First-principles data

compound	system	method	remark	energy to replace one silicon atom with silver using the elemental solids as reservoirs [eV]	ΔE_seg (this site minus the equivalent site at 4.6 Å depth) [eV]
single Ag-for-Si substitution 0.5 Å deep in the Si/Ti-terminated C54-TiSi2(131) slab	axes a < b < c	rev-vdW-DF2	this method missed its lab check on pure metals	0.86	-1.36